First-principles data

compound; symmetry; functional; ΔEf [eV atom⁻¹]
PtRu3; No. 221; DFT-r2SCAN; 0.1